{"formula": "Li2ErTmS4", "sg": "P2/m", "xc": "HSE06", "remark": "4f levels left out", "theoretical Eg [eV]": 2.94}
{"formula": "EuY2Se4", "sg": "Pnma", "xc": "HSE06", "theoretical Eg [eV]": 1.74}
{"formula": "C10H10BiBr5N2", "sg": "P-1", "xc": "HSE06", "theoretical Eg [eV]": 2.26}
{"formula": "HgVSbI6", "sg": "P312", "xc": "HSE06", "theoretical Eg [eV]": 0.00}
{"formula": "NaNiCo2F8", "sg": "Cmmm", "xc": "HSE06", "theoretical Eg [eV]": 0.53}
{"formula": "ScNiCuSn", "sg": "F-43m", "xc": "HSE06", "theoretical Eg [eV]": 0.00}
{"formula": "C10H7NO2", "sg": "P-1", "xc": "HSE06", "theoretical Eg [eV]": 2.37}
{"formula": "RbTlPuF6", "sg": "P-31c", "xc": "HSE06", "theoretical Eg [eV]": 3.87}
{"formula": "Mn2FeCoP2", "sg": "Pmc2_1", "xc": "r2SCAN", "theoretical Eg [eV]": 0.00}
{"formula": "Sr3Ga2HfO8", "sg": "P-3m1", "xc": "HSE06", "theoretical Eg [eV]": 5.13}
{"formula": "KHoP4O12", "sg": "C2/c", "xc": "HSE06", "remark": "4f levels left out", "theoretical Eg [eV]": 7.47}
{"formula": "CuRhF6", "sg": "R-3", "xc": "HSE06", "theoretical Eg [eV]": 1.09}
{"formula": "AcGeF7", "sg": "P2_1/m", "xc": "HSE06", "theoretical Eg [eV]": 8.81}
{"formula": "Cs2KNaTe2", "sg": "Ibam", "xc": "HSE06", "theoretical Eg [eV]": 2.88}
{"formula": "Cs2MgPuBr6", "sg": "Fm-3m", "xc": "r2SCAN+rVV10", "theoretical Eg [eV]": 0.22}
{"formula": "C17H14FNO3", "sg": "P2_1", "xc": "r2SCAN+rVV10", "theoretical Eg [eV]": 4.21}
{"formula": "Cs3RbV2Br9", "sg": "C2/m", "xc": "HSE06", "theoretical Eg [eV]": 0.74}
{"formula": "ScPSe", "sg": "P4/nmm", "xc": "r2SCAN", "theoretical Eg [eV]": 0.00}
{"formula": "C9H10NO12Tb", "sg": "P-1", "xc": "HSE06", "remark": "4f levels left out", "theoretical Eg [eV]": 4.61}
{"formula": "Ba5Au2Zn5", "sg": "C2/m", "xc": "r2SCAN", "theoretical Eg [eV]": 0.00}
{"formula": "LaZn2PN4", "sg": "I-42m", "xc": "HSE06", "theoretical Eg [eV]": 3.21}
{"formula": "Ti3OsSe8", "sg": "C2/m", "xc": "r2SCAN+rVV10", "theoretical Eg [eV]": 0.00}
{"formula": "RbNdSnBr6", "sg": "P312", "xc": "HSE06", "remark": "4f levels left out", "theoretical Eg [eV]": 4.12}
{"formula": "Fr2PuBr6", "sg": "P-3m1", "xc": "HSE06", "theoretical Eg [eV]": 2.17}